[DFT (PBEsol)] B4PAsSb2 in #121, Sb_{As}^×, pure-element reservoirs, 32-atom supercell: energy of formation = 0.6 eV
[r2SCAN meta-GGA] Fe6GeSi in #123, V_{Fe}^× (next to 8 Fe, 2 Ge and 2 Si), pure-element reservoirs, 32-atom supercell: energy of formation = 1.5 eV
[BEEF-vdW] FeCoSn4 in #97, V_{Sn}^×, pure-element reservoirs, 24-atom supercell (remark: doubtful: it includes the strain energy of another functional's geometry): energy of formation = 0.9 eV
[HSE06 hybrid DFT] IrAl5 in #140, H_{i}^×, Ir-rich environment, 24 atoms per supercell (remark: doubtful: it includes the strain energy of another functional's geometry): energy of formation = 0.1 eV